{"formula": "tetragonal In3Pd12Co", "sg": "P4/mmm, no. 123", "case": "neutral V_In defect (site 1 of 2), 32 atoms/cell", "xc": "DFT (r2SCAN)", "DOS within ~0.4 eV of EF [states/eV per atom]": 0.906, "spin polarization P close to the Fermi level [%]": -19.84, "total spin moment ms of the cell [Bohr magnetons]": 6.782, "maximum spin magnetic moment on a single atom [Bohr magnetons]": 2.328}
{"formula": "pyrochlore V2Y2O7", "case": "Fe_V defect, 1/8 substitution", "xc": "DFT (PBEsol)", "DOS within ~0.4 eV of EF [states/eV per atom]": 0.448, "spin polarization P close to the Fermi level [%]": 57.96, "total spin moment ms of the cell [Bohr magnetons]": 9.279, "maximum spin magnetic moment on a single atom [Bohr magnetons]": 2.812}
{"formula": "orthorhombic Al8MoTaTi2", "sg": "Pmm2, no. 25", "xc": "DFT (r2SCAN)", "DOS within ~0.4 eV of EF [states/eV per atom]": 0.487}
{"formula": "UPS", "sg": "P4/nmm", "case": "neutral P vacancy, 24-atom cell", "xc": "DFT (PBEsol)", "DOS within ~0.4 eV of EF [states/eV per atom]": 1.676, "spin polarization P close to the Fermi level [%]": 61.51, "maximum spin magnetic moment on a single atom [Bohr magnetons]": 1.726}
{"formula": "orthorhombic ZnMgCo4Sc2", "sg": "Amm2, no. 38", "xc": "BEEF-vdW", "DOS within ~0.4 eV of EF [states/eV per atom]": 1.001}
{"formula": "Ta3WS7Se", "sg": "Cm", "case": "Sb substituting for S (site 2 of 7), 1 in 21", "xc": "HSE06+D3(BJ)", "remark": "doubtful: the cell isn't fully relaxed", "DOS within ~0.4 eV of EF [states/eV per atom]": 0.349}
{"formula": "B2 AlNi", "case": "In_Ni defect, 1/16 substitution", "xc": "hybrid DFT (HSE06)", "DOS within ~0.4 eV of EF [states/eV per atom]": 0.276}
{"formula": "orthorhombic Mo5W7", "sg": "Cmmm, no. 65", "case": "tungsten-site vanadium (site 2 of 3), 1/14 substitution", "xc": "DFT (r2SCAN)", "DOS within ~0.4 eV of EF [states/eV per atom]": 0.498}
{"formula": "Au3SnSb2", "sg": "I4/mmm", "case": "neutral Au vacancy (next to 5 Sb and 1 Sn), 30-atom cell", "xc": "DFT (r2SCAN)", "DOS within ~0.4 eV of EF [states/eV per atom]": 0.390}
{"formula": "monoclinic V2PtSe6", "sg": "C2/m, no. 12", "case": "neutral vanadium interstitial, 27 atoms/cell", "xc": "r2SCAN+D3(BJ)", "DOS within ~0.4 eV of EF [states/eV per atom]": 0.361, "spin polarization P close to the Fermi level [%]": 71.29, "total spin moment ms of the cell [Bohr magnetons]": 11.09, "maximum spin magnetic moment on a single atom [Bohr magnetons]": 1.929}
{"formula": "V10CuAu", "sg": "C2/m", "xc": "DFT (PBEsol)", "remark": "doubtful: it relaxed to a cell whose proportions differ from the given one's by over 8%", "DOS within ~0.4 eV of EF [states/eV per atom]": 1.075, "GH [GPa]": 73.22, "Young's modulus E in the Hill approximation [GPa]": 195.6, "highest Gamma-point phonon wavenumber of the calculated cell [cm⁻¹]": 304.4, "mixing energy relative to V5Au and V5Cu in the Cmmm structure [meV/atom]": -1.172, "ν_VRH": 0.335}
{"formula": "SrRh2As2", "sg": "P21/c", "case": "(100) surface, 8.4 Å film", "xc": "DFT (r2SCAN)", "DOS within ~0.4 eV of EF [states/eV per atom]": 0.377}
{"formula": "A15 SnTa3", "case": "Cr_Ta defect, 1/24 substitution", "xc": "hybrid DFT (HSE06)", "DOS within ~0.4 eV of EF [states/eV per atom]": 0.735}
{"formula": "V6RhCo", "sg": "Pm-3", "xc": "AM05", "DOS within ~0.4 eV of EF [states/eV per atom]": 1.028}
{"formula": "rhombohedral Co3CrTa2", "sg": "R-3m, no. 166", "xc": "DFT (PBEsol)", "DOS within ~0.4 eV of EF [states/eV per atom]": 1.259}
{"formula": "orthorhombic Pt2Cd2SiGe", "sg": "Pmc21, no. 26", "xc": "hybrid DFT (HSE06)", "DOS within ~0.4 eV of EF [states/eV per atom]": 0.245}
{"formula": "rhombohedral Ti3WHfC5", "sg": "R3m, no. 160", "case": "neutral Ti_Hf defect, 40 atoms/cell", "xc": "r2SCAN+SOC", "DOS within ~0.4 eV of EF [states/eV per atom]": 0.235}
{"formula": "tetragonal Co3Si", "sg": "I4/mcm, no. 140", "xc": "DFT (PBEsol)", "DOS within ~0.4 eV of EF [states/eV per atom]": 1.322, "spin polarization P close to the Fermi level [%]": -20.72, "maximum spin magnetic moment on a single atom [Bohr magnetons]": 0.693}
{"formula": "monoclinic Ge5Te6", "sg": "C2/m, no. 12", "case": "Sb_Ge defect (site 2 of 3), 1/15 substitution", "xc": "rVV10", "DOS within ~0.4 eV of EF [states/eV per atom]": 0.499}
{"formula": "Mg10LaPd2", "sg": "Fmmm", "case": "Ca substituting for La, 1 in 4", "xc": "DFT (r2SCAN)", "DOS within ~0.4 eV of EF [states/eV per atom]": 0.486}
{"formula": "tetragonal Al4CuAg3La2", "sg": "P-4m2, no. 115", "xc": "DFT (PBEsol)", "DOS within ~0.4 eV of EF [states/eV per atom]": 0.651}
{"formula": "tetragonal Ti3O4", "sg": "I4/mmm, no. 139", "case": "F_O defect (4-fold site), 1/20 substitution", "xc": "GFN1-xTB (tight binding)", "DOS within ~0.4 eV of EF [states/eV per atom]": 1.843}
{"formula": "rhombohedral IrCo3Ti2", "sg": "R-3m, no. 166", "xc": "DFT (LDA)", "DOS within ~0.4 eV of EF [states/eV per atom]": 1.444}
{"formula": "trigonal Ti3MnC2As2", "sg": "P3m1, no. 156", "case": "neutral V_Ti defect (site 2 of 3), 32 atoms/cell", "xc": "hybrid DFT (HSE06)", "DOS within ~0.4 eV of EF [states/eV per atom]": 0.318, "spin polarization P close to the Fermi level [%]": -22.75, "total spin moment ms of the cell [Bohr magnetons]": 11.2, "maximum spin magnetic moment on a single atom [Bohr magnetons]": 3.139}